DFT results

LDA gives a bilayer of MoSSe (Se-Mo-S from the bottom) on WSe2 in AbA BcB stacking (sites lettered from the bottom, anions in capitals, strained to a common lattice) (remark: not checked against measurements) a vertical distance between the nearest atomic planes of adjacent layers of 3.087 Å, a Δφ (electrostatic potential in vacuum, above minus below) of -814.2 mV, a rigid-layer shear mode frequency of 19.0 1/cm and a layer-breathing mode (LBM) frequency for rigid layers of 29.1 1/cm. PBE0-D3(BJ)//ωB97X-D3(BJ) predicts that the reaction CH3CF3(g) + e⁻ → CH3CF2⁺(g) + F⁻(g) + e⁻ (parent molecule: 1,1,1-trifluoroethane) (remark: not checked against measurements) has a 0 K thermochemical threshold energy of 9.82 eV. r2SCAN gives a N-for-O substitution (N_O) in beta-Ga2O3 (space group C2/m) (3-coordinate O site, mean O–Ga bond length 1.91 Å, spin-only moments 1 μB (charge +4) and 0 μB (charge +3)) (remark: it has rearranged away from the named sites; the same atoms are lower as another defect; one charge is never the lowest (negative U); the spin is unsure; from an extrapolated curve; such barriers missed their lab check, and real ones can be far lower) a height of the crossing point above the initial-state minimum in the configuration coordinate diagram, electron capture at q = +4 of 0.38 eV and a Marcus activation energy for electron capture by the defect in charge state +4 of 0.27 eV. r²SCAN+rVV10 gives tricarbonyl(2,3-dimethylbutadiene)ruthenium adsorbed on native cobalt oxide, modelled as wurtzite CoO(0001) with 5.7 bridging OH/nm² (1.40 nm² periodic slab model) a shortest distance from the molecule's H to the surface's Co of 2.50 Å and a net Bader charge on the adsorbed molecule of -0.04 e. LC-ωPBE-D3(BJ)/SMD//B3LYP-D4 with no outer waters gives the aqueous conversion of [MoO3F2(H2O)]²⁻ (distorted octahedral, singlet) to [MoO2F2(OH)2]²⁻ (octahedral, singlet) (stoichiometry completed with H₂O(l)) (remark: not checked against measurements) a ΔG°(25 °C) of 4.9 kJ mol⁻¹. ωB97M-V//ωB97X-D3(BJ) predicts that the gas-phase dissociative ionization e⁻ + GaF3(NHMe2) → GaF2(NHMe2) + F⁺ + 2 e⁻ (remark: not checked against measurements) has a 0 K thermochemical threshold energy of 23.09 eV. transition-state theory with Eckart tunneling on r²SCAN-D4//ωB97X-D3(BJ) gives the gas-phase ligand exchange IrCp(CO)2 + AlCl3 → IrCl(CO)2 + AlCpCl2 (remark: not checked against measurements; in ωB97M-V at 300 °C it's limited by the products' separation, so only an upper bound; one step's saddle wasn't found in DFT; the pair may be trapped as a complex) a log10(k∞/cm³ molecule⁻¹ s⁻¹) at 100 °C of -26.7, a log10(k∞/cm³ molecule⁻¹ s⁻¹) at 200 °C of -22.7, a log10(k∞/cm³ molecule⁻¹ s⁻¹) at 300 °C of -20.1 and a log10(k∞/cm³ molecule⁻¹ s⁻¹) at 400 °C of -18.3. PBE0-D3(BJ) gives the gas-phase reaction HfH(NMe2)3 → Hf(NMe2)3 + H (remark: not checked against measurements) a ΔH_diss(298 K) of the bond of 332.0 kJ mol⁻¹ and an entropy change of the reaction at 298 K and 1 bar of 117 J/(mol K).